Calculated properties

- Pb5Se6 in #12: Ziman's formula (on r2SCAN's electron-phonon coupling, with PBEsol's spin-orbit correction) d ln ρ_e-ph/dT at room temperature (r2SCAN, SOC-corrected where applicable) 0.341 % per K
- NaTiF4 in #60: r2SCAN+U magnetic moment 0.0 μB per atom
- ZnBe3Te4 in #215: r²SCAN highest principal lattice thermal conductivity (LTC) at room temperature from an r2SCAN phonon BTE calculation 24.37 W/(m·K)
- strontium lutetium oxide (SrLu2O4) in #63: Boltzmann equation in r2SCAN relative coherence contribution to the lattice thermal conductivity at room temperature (BTE, r2SCAN) 3.70 %, max-to-min anisotropy ratio of the phonon thermal conductivity at room temperature from r²SCAN BTE calculations 1.98, 300 K lattice thermal conductivity (LTC) in the lowest-κ direction from r2SCAN Boltzmann transport calculations 6.31 W/(m·K), mean relative phonon linewidth at room temperature (BTE, r2SCAN) 1.93 %, average lattice thermal conductivity at room temperature from the Boltzmann transport equation with r2SCAN 8.92 W/(m·K), r2SCAN orientationally averaged lattice thermal conductivity κ_lat for 20 nm grains at room temperature 3.94 W/(m·K)
- Sr4Bi2O in #107: r2SCAN+rVV10 mass density 5.96 g cm⁻³, energy above the lowest-energy combination of other phases -72 meV per atom, atomization energy per atom 3.98 eV per atom
- Sn4As3 in #166, (0001) slab: r2SCAN+rVV10 surface energy σ 0.5 J/m^2
- Sc4Ni3Ga in #166: r²SCAN magnetic moment 0.0 μB per atom
- Hf2Zn in I4/mmm, (116) surface: r²SCAN surface energy σ 2.1 J/m^2
- Ni5ZnAl2 in #55, (041) slab, non-spin-polarized: r2SCAN+rVV10 work function Φ 5.0 eV
- K2Pd3S4 in Fddd: r2SCAN+rVV10 volume per atom 23 Å3/atom
- Ag2Ga2TeS3 in C2, temperature: 600, bands: hse06, carriers: holes, doping: 19: r2SCAN's bands fitted to HSE06's (without spin-orbit coupling) HSE06 band gap of the band structure used 1.92 eV
- CaZr(AsO4)2 in #119: r²SCAN mass density 4.58 g cm⁻³, energy above the lowest-energy combination of other phases 9 meV per atom, atomization energy per atom 5.40 eV per atom